Computed values

* monoclinic CuRhSe4 in P21/c, #14: r2SCAN meta-GGA magnetic moment 0.0 μB/atom
* monoclinic CsPbO2 in C2, #5: HSE06 with spin-orbit coupling Eg,dir − Eg (HSE06+SOC) 0.13 eV, SOC-induced band gap narrowing (HSE06) 0.03 eV